First-principles data

formula & space group & theory & remark & result \\
\hline
tetragonal Hf$_{2}$GeAs$_{3}$ & P-4m2 & r²SCAN & - & shortest Ge–As distance 2.61 Å; shortest Hf–As distance 2.78 Å \\
orthorhombic Ba$_{2}$LaSnSe$_{5}$ & Cmc2$_{1}$ & r2SCAN+rVV10 & metallic, and in good metals electrons carry most of the heat & ratio of bulk to shear moduli (K/G) 1.89; longitudinal sound velocity 3.34 km s⁻¹; shear wave velocity 1.86 km s⁻¹; average elastic wave velocity v$_{m}$ 2.07 km s⁻¹; Debye temperature θ$_{D}$ 196 K; glass limit of κ$_{lat}$ 0.40 W m-1 K-1 \\
tetragonal La$_{2}$MoO$_{6}$ & I-42m & r²SCAN & - & electron band mass 4.70 m_0 \\
monoclinic KLiSnF$_{4}$ & P2$_{1}$/m & r²SCAN & - & effective electron mass in the b direction 0.69 m_0; electron effective mass m$_{e}$* along the a direction 0.81 m_0; m$_{e}$* (⊥ ab) 16 m_0 \\
Sr2ZrIrO6 & Fm-3m & r²SCAN & - & total spin magnetization with SOC 0.28 μB per formula unit \\
orthorhombic NiRhO$_{4}$ & Cmmm & r2SCAN+U & - & N(E$_{F}$) 0.43 per eV per atom \\
CuAg5Zn2 & Amm2 & r²SCAN & - & N(E$_{F}$) 0.24 per eV per atom \\
Cs5NaCl6 & C2/m & r2SCAN+rVV10 & - & shortest Na–Cl distance 2.98 Å; shortest Cs–Cl distance 3.36 Å \\
hexagonal TiNbGe & P-62m & r²SCAN & - & intensity reflection coefficient at 450 nm 41 %; intensity reflection coefficient at 550 nm 62 %; intensity reflection coefficient at 633 nm 63 %; intensity reflection coefficient at 650 nm 63 % \\
La7Ir2Te2 & Imm2 & r²SCAN & - & Te 5s orbital occupancy per atom 1.6; barycentre of the filled part of the Te 5s band referenced to the Fermi energy -11.87 eV; Te 5p orbital occupancy per atom 4.4; barycentre of the filled part of the Te 5p band referenced to the Fermi energy -3.64 eV \\
tetragonal Rb$_{2}$NiAuBr$_{6}$ & I4/mmm & r2SCAN+U+rVV10 & - & Br 4p orbital occupancy per atom 5.5; bromine 4p band centre (filled states only, valence band top at zero) -2.29 eV \\
monoclinic Y$_{4}$PTeS$_{2}$ & P2/m & r²SCAN & - & real part ε$_{1}$ of the complex permittivity for 633 nm light -1.3; ε$_{2}$ at 633 nm 5.5 \\